Calculated properties

PBEsol + harmonic transition-state theory on rescaled r2SCAN geometries and vibrations gives migration of the Br interstitial in MoN [Pnma] (in its stable configuration Br displaces N and occupies its site, along [010], where diffusion is fastest, Br2 pressure of 1 bar, dilute limit assumed, compound formation neglected) (remark: not checked against measurements; the defect's cell may have distorted, which slightly raises its energy; the small cell strains the interstitial, raising its energy; the small cell strains the saddle, raising its energy; the barrier along one axis is at rougher settings; one hop wasn't confirmed by a DFT saddle, so a barrier may be higher; a lower path may have been missed) a common logarithm of the permeability coefficient in atoms per metre per second at 100 °C of -158.1, a common logarithm of the permeability coefficient in atoms per metre per second at 400 °C of -80.3 and a common logarithm of the permeability coefficient in atoms per metre per second at 800 °C of -44.1.
RPBE + harmonic transition-state theory on rescaled r2SCAN geometries and vibrations gives migration of the F interstitial in TiB2 [P6/mmm] (fast-diffusion direction, which lies in the (001) plane, HF/H2 atmosphere at 1 bar per gas, dilute-limit model excluding compound formation) (remark: not checked against measurements) a common logarithm of the permeability coefficient in atoms per metre per second at 100 °C of -89.1, a common logarithm of the permeability coefficient in atoms per metre per second at 400 °C of -41.5 and a common logarithm of the permeability coefficient in atoms per metre per second at 800 °C of -19.4.
r2SCAN+rVV10 + harmonic transition-state theory on rescaled r2SCAN geometries and vibrations gives P migration by the interstitial mechanism in Ti2N [P42/mnm] (at rest P takes a site of N and pushes that atom out, in the fastest direction, along [001], under 1 bar of P2, as if the solution stayed dilute and no compound formed) (remark: not checked against measurements; the lowest interstitial has a host atom off its site, which may take a high barrier to reach; in the undisturbed crystal it would dissolve less, bind to vacancies more strongly and perhaps move faster; one saddle of the network is mostly a move of host atoms, with an assumed prefactor; a lower path may have been missed; reaching this path from the most stable site may cost more) a common logarithm of the permeability coefficient in atoms per metre per second at 800 °C of 15.7.
PBEsol + harmonic transition-state theory on rescaled r2SCAN geometries and vibrations gives migration of the F interstitial in MoP [P-6m2] (along [001], where transport is fastest, 1 bar F2 atmosphere, treated as an ideal dilute solution without compound formation) (remark: not checked against measurements) a common logarithm of the permeability coefficient in atoms per metre per second at 100 °C of -27.2, a common logarithm of the permeability coefficient in atoms per metre per second at 400 °C of -6.8 and a common logarithm of the permeability coefficient in atoms per metre per second at 800 °C of 2.7.